{"formula": "tetragonal Y₂AgCu₄Ga₃", "sg": "P4̄m2, #115", "case": "point defect Va_Ga[0] (5-fold site), 30-atom cell, from the pure elements", "xc": "HSE", "remark": "doubtful: it includes the strain energy of another functional's geometry", "E_form [eV]": 1.04}
{"formula": "D03 Fe₃Ga", "case": "point defect Cu_Fe (next to 8 Fe), 1 in 24", "xc": "GGA-PBEsol", "energy of substitution [eV]": 0.49}
{"formula": "tetragonal BaRhB", "sg": "P4/nmm, #129", "case": "point defect Pd_Rh, 1 in 8", "xc": "HSE", "electronic DOS in a window of about ±0.4 eV centered on the Fermi energy [states/eV per atom]": 0.465}
{"formula": "orthorhombic NiBi (nickel bismuthide)", "sg": "Cmcm, #63", "case": "(100)-oriented surface, 9.2 Å film", "xc": "HSE", "calculated E_gap [eV]": 0.00, "measured": "bulk NiBi (B8_1, P63/mmc): band gap = 0 eV (a metal, no gap)"}
{"formula": "InAgAs2", "sg": "P-1", "xc": "GGA-PBEsol", "electronic DOS in a window of about ±0.4 eV centered on the Fermi energy [states/eV per atom]": 0.287}
{"formula": "monoclinic Li₄NbFe₃O₁₂", "sg": "P2, #3", "case": "point defect Mn_Fe (site 2 of 3), 1 in 6", "xc": "HSE", "remark": "not the ground state; doubtful", "calculated max. energy gap near E_F [eV]": 0.429}
{"formula": "Sc2RuNi", "sg": "Fm-3m", "case": "(110) surface, 4.4 Å film", "xc": "GGA-PBEsol", "work function φ [eV]": 3.71}
{"formula": "monoclinic TiRu₂IrCo₄", "sg": "C2/m, #12", "case": "point defect Fe_Co (site 1 of 3), 1 in 16", "xc": "MACE-MPA-0 (machine-learned potential)", "energy of substitution [eV]": 0.04}
{"formula": "Ta2Rh2In", "case": "(001) film, about 8 Å thick (on the ordered crystal's own axes), with Mo for the outermost Ta", "xc": "r²SCAN", "work function φ [eV]": 4.29}
{"formula": "LaY5AsP5", "sg": "P1", "xc": "r²SCAN", "ρ [g/cc]": 4.681, "average nearest-neighbor distance [Å]": 2.846, "a-axis lattice constant [Å]": 7.069, "lattice parameter b [Å]": 7.070, "c lattice constant [Å]": 7.070, "mean separation ⟨d⟩ between arsenic and its 6 closest neighbors [Å]": 2.917}
{"formula": "hexagonal Ni₇Cu₂", "sg": "P6̄2m, #189", "case": "(101̄0)-oriented surface, 11.7 Å film", "xc": "r²SCAN", "net magnetization [μB/atom]": 0.52}
{"formula": "tetragonal La₂AsSe", "sg": "P4/mmm, #123", "case": "point defect Va_As[0], 32-atom cell", "xc": "GGA-PBEsol", "remark": "doubtful: the average over energy may be far from the value at the Fermi level itself, and can even change the other way", "electronic DOS in a window of about ±0.4 eV centered on the Fermi energy [states/eV per atom]": 0.516}
{"formula": "orthorhombic ZnVO₃", "sg": "Pnma, #62", "case": "(001)-oriented surface, 5.0 Å film", "xc": "HSEsol", "remark": "doubtful: this k-mesh is coarse for a metal", "electron affinity [eV]": 4.01}
{"formula": "monoclinic CoNi₇Si₂Ge₂", "sg": "Pm, #6", "case": "point defect Al_Ni (next to 1 Co, 1 Ge, 7 Ni and 4 Si), 1 in 14", "xc": "SevenNet-l3i5 (machine-learned potential)", "energy of substitution [eV]": 0.50}
{"formula": "tetragonal FeCo₂Pt", "sg": "P4mm, #99", "xc": "PBEsol+SOC", "electronic DOS in a window of about ±0.2 eV centered on the Fermi energy [states/eV per atom]": 0.919, "largest local spin magnetic moment μ_spin [Bohr magnetons]": 2.665, "maximum absolute local orbital moment [Bohr magnetons]": 0.066}
{"formula": "tetragonal Rh₂Pd", "sg": "I4/mmm, #139", "case": "(100)-oriented surface, 4.0 Å film", "xc": "GGA-PBEsol", "work function φ [eV]": 4.68}
{"formula": "chalcopyrite copper indium disulfide", "case": "point defect Nb_In, 1 in 8", "xc": "HSE", "calculated max. energy gap near E_F [eV]": 0.716, "calculated ε(lowest unoccupied) − ε(highest occupied) [eV]": 0.716, "total spin magnetic moment of the cell [Bohr magnetons]": 2, "largest local spin magnetic moment μ_spin [Bohr magnetons]": 1.398, "measured": "undoped CuInS2 (tetragonal, I-42d): band gap = 1.5 eV (direct)"}
{"formula": "orthorhombic Co₄PtNi", "sg": "Pmm2, #25", "case": "(110)-oriented surface, 6.2 Å film", "xc": "GGA-PBEsol", "work function φ [eV]": 5.26}
{"formula": "monoclinic AgGe₂As₃", "sg": "Cc, #9", "case": "(010)-oriented surface, 12.2 Å film", "xc": "GGA-PBEsol", "remark": "doubtful: this method may have relaxed the cell to another structure than the given one", "γ_surf [J/m²]": 0.56}
{"formula": "B2 potassium fluoride", "xc": "HSE", "E_f [eV per atom]": -2.71, "measured": "KF (Fm-3m): formation enthalpy = -134.5 kcal/mol (from solid metal and gaseous halogen)"}
{"formula": "monoclinic distrontium silicate", "case": "point defect Ru_Sr (17-fold site), 1 in 8", "xc": "HSE", "calculated max. energy gap near E_F [eV]": 2.704, "calculated ε(lowest unoccupied) − ε(highest occupied) [eV]": 2.704, "total spin magnetic moment of the cell [Bohr magnetons]": 4, "largest local spin magnetic moment μ_spin [Bohr magnetons]": 2.911}
{"formula": "rhombohedral ordered In₀.₂Al₀.₈As₀.₈Sb₀.₂", "sg": "R3m, #160", "case": "(112̄0)-oriented surface, 6.2 Å film", "xc": "LDA", "remark": "doubtful: it includes the strain energy of another functional's geometry", "γ_surf [J/m²]": 0.81}
{"formula": "rhombohedral Mg₅In", "sg": "R32, #155", "case": "(101̄0)-oriented surface, 6.3 Å film", "xc": "WC", "work function φ [eV]": 3.04}
{"formula": "trigonal HfAuAl", "sg": "P31m, #157", "case": "point defect Heᵢ[0], 27-atom cell, from the pure elements", "xc": "HSE", "remark": "doubtful: it includes the strain energy of another functional's geometry", "E_form [eV]": 2.81}
{"formula": "monoclinic YAgS₂", "sg": "P2/m, #10", "case": "(100)-oriented surface, 19.4 Å film", "xc": "r²SCAN", "IP [eV]": 5.17}
{"formula": "tetragonal ordered AlP₀.₅As₀.₅", "sg": "P4̄m2, #115", "case": "point defect As_P[0], 32-atom cell, from the pure elements", "xc": "r²SCAN", "E_form [eV]": 0.22}
{"formula": "orthorhombic WMoIrRh", "sg": "Pmmm, #47", "case": "point defect Mn_Rh, 1 in 8", "xc": "r²SCAN", "a-axis lattice constant [Å]": 3.865, "lattice parameter b [Å]": 3.887, "c lattice constant [Å]": 3.907, "doped-site bond distance d_avg, averaged over the 12 nearest neighbours [Å]": 2.745, "relative variation of the volume per atom [%]": -0.067}
{"formula": "hexagonal NaO (disodium peroxide)", "sg": "P6₃/mmc, #194", "xc": "GGA-PBEsol", "calculated max. energy gap near E_F [eV]": 1.815, "calculated ε(lowest unoccupied) − ε(highest occupied) [eV]": 1.815}
{"formula": "monoclinic ordered In₀.₅Ga₀.₅AlO₃", "sg": "C2/c, #15", "case": "(001)-oriented surface, 7.8 Å film", "xc": "WC", "calculated E_gap [eV]": 1.31}
{"formula": "Sr5Bi3", "sg": "P63/mcm", "case": "Eu substituting for Sr (14-fold site), 1 in 20", "xc": "r²SCAN", "spin polarisation of the electronic states near the Fermi level [%]": 42.84, "largest local spin magnetic moment μ_spin [Bohr magnetons]": 7.018}
{"formula": "HfPtGa", "sg": "P-62c", "case": "Sc substituting for Hf, 1 in 12", "xc": "r²SCAN", "energy of substitution [eV]": -0.46}
{"formula": "MoMnIr2", "sg": "P4/mmm", "case": "neutral N interstitial, 32-atom cell", "xc": "GGA-PBEsol", "electronic DOS in a window of about ±0.4 eV centered on the Fermi energy [states/eV per atom]": 0.696, "spin polarisation of the electronic states near the Fermi level [%]": -8.32, "largest local spin magnetic moment μ_spin [Bohr magnetons]": 1.618}